First-principles data

| formula | symmetry | measured | method | formation enthalpy [eV/atom] |
|---|---|---|---|---|
| CsCl-type LuZn | - | - | DFT-r2SCAN | -0.38 |
| Mg2TeO5 | C2/c | - | DFT-r2SCAN | -2.12 |
| cesium cobalt fluoride CsCoF6 | R-3m | - | DFT-HSE06 | -1.89 |
| Ti3CO2 | Fddd | - | DFT-r2SCAN | -2.19 |
| Ca8Bi4H2O | I4/mmm | - | r²SCAN+rVV10 | -1.33 |
| sodium palladium hydride NaPd3H2 | Cmmm | - | DFT-r2SCAN | -0.19 |
| NiAs-type PdSb | - | - | DFT-r2SCAN | -0.43 |
| LaIn2Bi2 | P63/mmc | - | r²SCAN+rVV10 | -0.39 |
| scandium iron germanide ScFeGe2 | Pbam | - | DFT-r2SCAN | -0.48 |
| CaAl2O(BO3)2 | R-3c | - | DFT-r2SCAN | -3.07 |
| BaSrAuN | R3m | - | DFT-r2SCAN | -0.71 |
| hafnium silicide Hf5Si3 | P63/mcm | formation enthalpy -559 kJ/mol (298 K) | DFT-r2SCAN | -0.79 |
| Fe7Co2 intermetallic | P-3m1 | - | DFT-r2SCAN | -0.11 |
| CeTiGe | P4/nmm | - | DFT-r2SCAN | -0.70 |
| TbPtIn5 | P4/mmm | - | DFT-r2SCAN | -0.56 |
| barium niobium oxide BaNb4O6 | P4/mmm | - | DFT-r2SCAN | -2.67 |